Q³ α-cristobalite SiO2(101) surface (4.9 SiOH nm⁻²), band of the C-C stretch of CH3 bonded to C (mixed with the rock of CH3 bonded to C; the higher in wavenumber of 2 such; 2 modes per cell) at the reacting site after the step O-H* + Hf(OEt)4 → O-Hf(OEt)3* + EtOH, cell area 1.6 nm² by r²SCAN+rVV10 (remark: such values missed their lab check in r2SCAN+rVV10; the product may have lower forms) -> position of the band's lowest-lying mode in the harmonic approximation 1087 cm⁻¹, harmonic frequency ω of the band's highest-frequency mode 1094 cm⁻¹
β-Si3N4(0001) (OH: 6.0 nm⁻², NH: 6.0 nm⁻²), band of the Si-O stretch of OH bonded to Si (3 modes per cell) at the reacting site before the step O-H* + HfCl4 → O-HfCl3* + HCl, cell area 1.5 nm² by r²SCAN+rVV10 (remark: such values missed their lab check in r2SCAN+rVV10) -> position of the band's lowest-lying mode in the harmonic approximation 890 cm⁻¹, harmonic frequency ω of the band's highest-frequency mode 926 cm⁻¹, harmonic vibrational frequency for an electric field normal to the surface 919 cm⁻¹, harmonic IR band position for light polarized parallel to the surface 908 cm⁻¹
α-Al2O3(0001) (hydroxylated, bridging OH: 15.3 nm⁻²), band of the bend of OH bonded to two Al and Hf (the lower in wavenumber of 2 such; 2 modes per cell) at the reacting site before the step O-H* + O-Hf(OH)3* → (O)2Hf(OH)2* + H2O (earlier: HfCl4 binds at O-H and loses Cl as HCl, then H2O replaces the grafted group's Cl with OH, releasing HCl (three times)), cell area 1.4 nm² by r²SCAN+rVV10 (remark: such values missed their lab check in r2SCAN+rVV10; less sure, as it couples to atoms that were held) -> position of the band's lowest-lying mode in the harmonic approximation 860 cm⁻¹, harmonic frequency ω of the band's highest-frequency mode 869 cm⁻¹, harmonic vibrational frequency for an electric field normal to the surface 860 cm⁻¹, harmonic IR band position for light polarized parallel to the surface 866 cm⁻¹
bare buckled-dimer Ge(100)-p(2×2) surface, band of the C-C stretch of CH3 bonded to C (mixed with the N-C stretch of CH3 bonded to N; the 2nd highest in wavenumber of 3 such; 2 modes per cell) at the reacting site after the step Hf(NEtMe)4 → Hf(NEtMe)3* + NEtMe*, cell area 1.3 nm² by r²SCAN+rVV10 (remark: the product may have lower forms) -> position of the band's lowest-lying mode in the harmonic approximation 1043 cm⁻¹, harmonic frequency ω of the band's highest-frequency mode 1052 cm⁻¹, harmonic vibrational frequency for an electric field normal to the surface 1043 cm⁻¹, harmonic IR band position for light polarized parallel to the surface 1048 cm⁻¹
a-InGaZnO4 with 6.9 surface OH sites per nm², band of the symmetric C-H stretch of CH3 bonded to C (3 modes per cell) at the reacting site before the step O-H* + O-SiH2(NHtBu)* → (O)2SiH2* + tBuNH2 (earlier: SiH2(NHtBu)2 binds at O-H and loses NHtBu as tBuNH2), cell area 1.2 nm² by r²SCAN+rVV10 (remark: such values missed their lab check in r2SCAN+rVV10; one small patch, and a learned potential made the glass) -> position of the band's lowest-lying mode in the harmonic approximation 2981 cm⁻¹, harmonic frequency ω of the band's highest-frequency mode 3021 cm⁻¹, harmonic vibrational frequency for an electric field normal to the surface 3014 cm⁻¹, harmonic IR band position for light polarized parallel to the surface 2989 cm⁻¹
H-terminated Si(110) (apart from the reaction site), band of the bend of SiH bonded to three Si (the higher in wavenumber of 2 such; 2 modes per cell) at the reacting site after the step Ge2H6(g) → GeH3* + GeH3* (at two bonded surface atoms (bare Si and bare Ge)), cell area 1.3 nm² by r²SCAN+rVV10 (remark: the product may have lower forms) -> position of the band's lowest-lying mode in the harmonic approximation 654 cm⁻¹, harmonic frequency ω of the band's highest-frequency mode 659 cm⁻¹
adsorbate-free Rh(111), band of the wag of NH2 bonded to two Rh (2 modes per cell) at the reacting site after the step N2H4 → NH2* + NH2* (N2H4 dissociates at its N-N bond), cell area 1.0 nm² by r²SCAN+rVV10 (remark: such values missed their lab check in r2SCAN+rVV10; the product may have lower forms) -> position of the band's lowest-lying mode in the harmonic approximation 721 cm⁻¹, harmonic frequency ω of the band's highest-frequency mode 726 cm⁻¹
hydroxylated (-111) surface of monoclinic HfO2 with 2.3 terminal OH/nm² and 2.3 bridging OH/nm², band of the antisymmetric C-H stretch of CH3 bonded to C (2 modes per cell) at the reacting site after the step O-H* + Ru(EtCp)(dmpd) → O-Ru(EtCp)* + Hdmpd (dmpd = 2,4-dimethylpentadienyl), cell area 1.3 nm² by r²SCAN+rVV10 (remark: such values missed their lab check in r2SCAN+rVV10; the product may have lower forms) -> position of the band's lowest-lying mode in the harmonic approximation 3084 cm⁻¹, harmonic frequency ω of the band's highest-frequency mode 3116 cm⁻¹
adsorbate-free Ru(0001), band of the C-H stretch of CH bonded to two C and Co (5 modes per cell) at the reacting site after the step CoCp(CO)2 → Co(C5H5)(CO)* + CO*, cell area 1.0 nm² by r²SCAN+rVV10 (remark: such values missed their lab check in r2SCAN+rVV10; the product may have lower forms) -> position of the band's lowest-lying mode in the harmonic approximation 3192 cm⁻¹, harmonic frequency ω of the band's highest-frequency mode 3235 cm⁻¹
GaN(10-10), with one NH2 on each top Ga and one H on each top N, band of the scissor of NH2 bonded to Ga (4 modes per cell) at the reacting site before the step N-H* + HfCl4 → N-HfCl3* + HCl, 1.0 nm² cell by r²SCAN+rVV10 -> position of the band's lowest-lying mode in the harmonic approximation 1557 cm⁻¹, harmonic frequency ω of the band's highest-frequency mode 1594 cm⁻¹
(-111)-oriented monoclinic ZrO2 with a bare surface, band of the antisymmetric Si-C stretch of CH3 bonded to Si (mixed with the rock of CH3 bonded to Si; 2 modes per cell) at the reacting site after the step SiMe3(NMe2) → SiMe3* + NMe2*, cell area 1.3 nm² by r²SCAN+rVV10 (remark: such values missed their lab check in r2SCAN+rVV10; the product may have lower forms) -> position of the band's lowest-lying mode in the harmonic approximation 679 cm⁻¹, harmonic frequency ω of the band's highest-frequency mode 685 cm⁻¹
bare Al(111), band of the symmetric C-H stretch of CH3 bonded to N (mixed with the antisymmetric C-H stretch of CH3 bonded to N; 8 modes per cell) at the reacting site after the step Hf(NMe2)4 → Hf(NMe2)3* + NMe2*, 1.1 nm² cell by r²SCAN+rVV10 (remark: such values missed their lab check in r2SCAN+rVV10; the product may have lower forms) -> position of the band's lowest-lying mode in the harmonic approximation 2894 cm⁻¹, harmonic frequency ω of the band's highest-frequency mode 2964 cm⁻¹
W(110), with half a layer of O in threefold hollows (2×1), band of the rock of CH3 bonded to Si (mixed with the antisymmetric Si-C stretch of CH3 bonded to Si; the 3rd highest in wavenumber of 3 such; 3 modes per cell) at the reacting site after the step SiMe3(NMe2) → SiMe3* + NMe2*, 1.1 nm² cell by r²SCAN+rVV10 (remark: such values missed their lab check in r2SCAN+rVV10; the product may have lower forms) -> position of the band's lowest-lying mode in the harmonic approximation 668 cm⁻¹, harmonic frequency ω of the band's highest-frequency mode 691 cm⁻¹
4H-SiC(0001), with one OH on each top Si atom, band of the Si-O stretch of OH bonded to Hf and Si (2 modes per cell) at the reacting site after the step O-H* + HfCl4 → O-HfCl3* + HCl, 1.0 nm² cell by r²SCAN+rVV10 (remark: an idealized termination; the product may have lower forms) -> position of the band's lowest-lying mode in the harmonic approximation 760 cm⁻¹, harmonic frequency ω of the band's highest-frequency mode 784 cm⁻¹, harmonic vibrational frequency for an electric field normal to the surface 781 cm⁻¹, harmonic IR band position for light polarized parallel to the surface 764 cm⁻¹
adsorbate-free Cu(110), band of the umbrella of CH3 bonded to Si (3 modes per cell) at the reacting site after the step SiMe3(NMe2) → SiMe3* + NMe2*, cell area 1.1 nm² by r²SCAN+rVV10 (remark: such values missed their lab check in r2SCAN+rVV10; the product may have lower forms) -> position of the band's lowest-lying mode in the harmonic approximation 1234 cm⁻¹, harmonic frequency ω of the band's highest-frequency mode 1248 cm⁻¹